Computed values

rev-vdW-DF2 gives GeBi$_{2}$Sb$_{2}$I$_{2}$ in R$\bar{3}$m, No. 166 a calculated density of 6.987 g/cm³, an average nearest-neighbour interatomic distance of 3.105 Å, a cell length a of 4.374 Å, a lattice constant c of 42.51 Å and a ⟨d⟩ from the Sb site to its 6 NNs of 3.042 Å.
rVV10 predicts that CdHg$_{2}$ in P6/mmm, No. 191 has a computed VBM–CBM gap of 0.00 eV.
DFT-PBEsol predicts that Ag$_{4}$Bi$_{4}$Se$_{7}$S in R3m, No. 160 has a cell length a of 8.228 Å, a lattice constant c of 19.20 Å, a calculated density of 8.195 g/cm³ and an average nearest-neighbour interatomic distance of 2.810 Å.
DFT (r2SCAN) gives β-sodium disulfide (ε$_{biax}$ = +2% in the (0001) plane) a perpendicular strain ε$_{⊥}$ along the (0001) normal of -0.833 %.
PBE+U predicts that CsCaVF$_{7}$ in Cmcm, No. 63 has a maximum local spin moment of 1.010 μB.
HSE06@PBE predicts that Ba$_{3}$SrNb$_{2}$O$_{9}$ in P6$_{3}$/mmc, No. 194 (ε$_{biax}$ = -2.25% in the (0001) plane) has a computed VBM–CBM gap of 5.44 eV.
DFT (LDA) predicts that Cr2OSe in P-4m2 (spins ferromagnetic) has a cell volume per atom of 14.7 Å3/atom.
DFT (LDA) predicts that TaNb$_{3}$C$_{2}$N$_{2}$ in Cm, No. 8 has a cell volume per atom of 12.4 Å3/atom.
DFT (LDA) predicts that Ti$_{4}$C$_{3}$ in R$\bar{3}$m, No. 166 has a density of states N(E) averaged over approximately E$_{F}$ ± 0.2 eV of 0.742 states/eV per atom.
DFT-PBE gives MgCdZnO$_{3}$ in P3m1, No. 156 (-1.5% uniaxial strain parallel to [1$\bar{1}$00]) a strain averaged over the two transverse directions of 0.486 %.
DFT (r2SCAN) predicts that chalcopyrite copper gallium diselenide (remark: doubtful: it includes the strain energy of another functional's geometry) has a formation energy per atom of -0.57 eV/atom. Experimentally, it has a formation enthalpy of -316.6 kJ/mol.
PET-OMAD-S (machine-learned potential) predicts that SnCd2Se3 in I4/mmm (-2.4% biaxial strain in the (100) plane) has a cell volume per atom of 23.0 Å3/atom.
DFT (r2SCAN) predicts that Ti$_{4}$GaC$_{2}$Bi in P$\bar{6}$m2, No. 187 (+0.75% uniaxial strain parallel to [0001]) has a density of states N(E) averaged over approximately E$_{F}$ ± 0.2 eV of 0.449 states/eV per atom.
GFN1-xTB (tight binding) gives FeSi-type cobalt monosilicide (+1% biaxial (001) strain at constant perpendicular cell length) a minimum optical phonon frequency ω$_{min}$ at the Γ point (imaginary modes negative) of 158.2 cm^-1.
DFT (r2SCAN) gives InAl$_{2}$N$_{3}$ in Cmc2$_{1}$, No. 36 (-1.5% uniaxial strain parallel to [001]) a computed E$_{g}$ (direct) of 2.041 eV.
DFT-PBEsol gives CsPbBrCl$_{2}$ perovskite in P4/mmm, No. 123 (+1.5% uniaxial strain parallel to [001]) a strain averaged over the two transverse directions of -0.154 %.